Calculations on Tl4Na in C2/m with r²SCAN yield a net moment of 0.0 μB per atom.
With r²SCAN, we obtain for U5K8Cs2O20 in C2/m a net moment of 0.0 μB per atom.
With r²SCAN, we obtain for BiTl2SbS4 in Pm a net moment of 0.0 μB per atom.
With r²SCAN, we obtain for ScSiS in P4/nmm a net moment of 0.0 μB per atom.
With r²SCAN, we obtain for Li2YReO6 in R3 a net moment of 0.0 μB per atom.
With r²SCAN, we obtain for ThLa2O4Te in P4/mmm a net moment of 0.0 μB per atom.
With r²SCAN, we obtain for Ga2Re2LaC in P4/mmm a net moment of 0.0 μB per atom.
With GGA-PBEsol, we obtain for Na5SiP3O12 in R-3 a net moment of 0.0 μB per atom.
Calculations on Tl2I4O3 in P-1 with r2SCAN+rVV10 yield a net moment of 0.0 μB per atom.
Calculations on MoTaSn2S4 in P-6m2 with rev-vdW-DF2 yield a net moment of 0.0 μB per atom.
Calculations on BaPtPH in P213 with r²SCAN yield a net moment of 0.0 μB per atom.
Calculations on ScCoTe in F-43m with r2SCAN+rVV10 yield a net moment of 0.0 μB per atom.
Calculations on SrMg2As2 in P-3m1 with r2SCAN+rVV10 yield a net moment of 0.0 μB per atom.
Calculations on La2AlCl in R-3m with r2SCAN+rVV10 yield a net moment of 0.0 μB per atom.
With r2SCAN+rVV10, we obtain for NZP-type RbTi2P3O12 a net moment of 0.0 μB per atom.
Calculations on RbScO2 in R-3m with HSE06 yield a net moment of 0.0 μB per atom.
Calculations on GaCsSiO4 in P63 with HSE06 yield a net moment of 0.0 μB per atom.
Calculations on Ba2SiAs4 in I-42d with r²SCAN yield a net moment of 0.0 μB per atom.
With r²SCAN, we obtain for BeIr2LuSi in I4mm a net moment of 0.0 μB per atom.
With vdW-DF3-opt2, we obtain for AgBr4 in R-3m a net moment of 0.0 μB per atom.
With r2SCAN+U, we obtain for CoLiK2F6 in P-3m1 a net moment of 0.0 μB per atom.
With optB86b-vdW, we obtain for Zr5HTe4 in I4/m a net moment of 0.0 μB per atom.
Calculations on Li3AlN2 (lithium aluminum nitride) in I-42d with r2SCAN+rVV10 yield a net moment of 0.0 μB per atom.
Calculations on Na2CS3 in P-62m with r²SCAN yield a net moment of 0.0 μB per atom.